First-principles data

We ran PET-MAD-S 1.6 (machine-learned potential) on Ba2CdF6 (space group I4/mmm) and found that its formation energy is -3.58 eV atom⁻¹.
We ran LDA on HfAu2K2Te4 (space group C222) and found that its median optical transition energy is 3.038 eV.
We ran HISS on Al3Co2W3 (space group P-62m) and found that its calculated band gap Eg is 0.00 eV.
When RbLi2BrCl2 (space group Immm) (+0.8% uniaxial strain along [010]) is calculated with N12-SX, the calculated smallest direct gap is 6.136 eV.
We ran WC on HgZn5SiO8 (space group Immm) (remark: doubtful: it includes the strain energy of another functional's geometry) and found that its formation energy is -1.41 eV atom⁻¹.
We ran r²SCAN-L on Ni2Ir2GeSi (space group P4mm) and found that its V/N is 12.9 Å³ per atom.
We ran r2SCAN on Mn3Se4 (space group P63/m) (FM) and found that its net magnetization is 1.86 μB per atom.
When Ga2In5As7 (space group R3m) is calculated with SG4, the lowest Γ-point phonon frequency excluding acoustic modes (imaginary reported as negative) is 24.86 cm-1.
We ran LDA on PbSnCdMgS4 (space group I-4) (remark: doubtful: it includes the strain energy of another functional's geometry) and found that its formation energy is -0.65 eV atom⁻¹.
We ran MS-PBEl on stannite-type CuMn2InSe4 (space group I-42m) and found that its net magnetization is 0.00 μB per atom.
When Hg3Ti9CN2 (space group P-3m1) is calculated with optPBE-vdW (remark: doubtful: it includes the strain energy of another functional's geometry), the formation energy is -0.76 eV atom⁻¹.
We ran LDA on LaLuAl2O6 (space group P-3m1) (at 10 GPa) and found that its calculated smallest direct gap is 3.916 eV.
We ran HSE06 on Zn12Mn (space group Im-3) and found that its net magnetization is 0.29 μB per atom.
When In3NiMn2 (space group P4/mmm) (under biaxial strain of +3% in the (110) plane) is calculated with PBEsol+DMFT, the max. long-lived d moment (PM state) is 3.332 μ_B and the largest instantaneous d-electron local moment is 3.512 μ_B.
When Pt2ZrSc3 (space group P4/mmm) is calculated with AM05 (remark: doubtful: it includes the strain energy of another functional's geometry), the formation energy is -0.78 eV atom⁻¹.
When AlNb2ZrC2 (space group P63/mmc) is calculated with SOGGA, the V/N is 13.7 Å³ per atom.
When RuTi4Al5 (space group P4/mmm) is calculated with PET-MAD-S 1.6 (machine-learned potential), the elastic tensor component C44 is 102.0 GPa, the ν_VRH is 0.246, the speed of sound (longitudinal, polycrystalline) is 6.930 km s⁻¹, the polycrystalline transverse sound velocity is 4.021 km s⁻¹ and the Debye characteristic temperature from elastic data is 530.7 K.
When Zr2HfS2Te4 (space group Cm) (+2.4% biaxial (001) strain at constant perpendicular cell length) is calculated with SG4, the DOS near EF (about ±0.2 eV) is 0.174 states/eV per atom.
When Hf2Te (space group C2/m) (under biaxial strain of +1% in the (001) plane) is calculated with HSEsol, the DOS near EF (about ±0.4 eV) is 0.498 states/eV per atom.
When SbSeI (space group P63mc) is calculated with LDA, the formation energy is -0.46 eV atom⁻¹. Experiment gives SbSeI (Pnma) a formation enthalpy of -22.3 kcal/mol (vapour pressure measurement).
When VAu3NaTe4 (space group P-43m) is calculated with PBEsol, the V/N is 29.4 Å³ per atom.
We ran HSE06+D3 on C5FeO5 (space group C2/c) (under an applied pressure of 3 GPa) (remark: doubtful) and found that its direction-averaged hole mass mh (harmonic mean) is 5.048 m₀.
We ran r2SCAN on FeBiO4 (space group I41/a) (at 3 GPa) and found that its V/N is 11.9 Å³ per atom.
When MAX-phase InZr2N is calculated with MS-B86bl, the DOS near EF (about ±0.2 eV) is 0.405 states/eV per atom.
When Cu2PtSc2 (space group I4/mmm) is calculated with HISS, the V/N is 16.2 Å³ per atom.
When Zn4HgCd3Se8 (space group R3m) (under an applied pressure of 4.5 GPa) is calculated with PBEsol, the V/N is 23.7 Å³ per atom.
When PdCoY2C (space group P4/mmm) (under biaxial strain of +1% in the (001) plane) is calculated with BEEF-vdW, the V/N is 18.3 Å³ per atom.
We ran r2SCAN on WV3CN2 (space group Imm2) (under biaxial strain of -1.2% in the (010) plane) and found that its lattice constant a is 4.052 Å, its cell length b is 4.162 Å, its c lattice constant is 8.110 Å, its mass per unit volume is 9.147 g/cc, its mean NN distance is 2.010 Å and its shortest N nearest-neighbour distance is 1.997 Å.
We ran PET-OMAD-S (machine-learned potential) on InGaN2 (space group P3m1) and found that its formation energy is -0.24 eV atom⁻¹.
When CoSc2CGe (space group C2/m) is calculated with LDA (remark: doubtful: it includes the strain energy of another functional's geometry), the formation energy is -0.58 eV atom⁻¹.
We ran r2SCAN on TiSnPt10P2 (space group I4/mmm) and found that its V/N is 15.6 Å³ per atom.
We ran PBEsol on CsCl-type HgCa and found that its calculated band gap Eg is 0.00 eV. When it is measured, the band gap is 0 eV (B2 (CsCl type), a metal, no gap).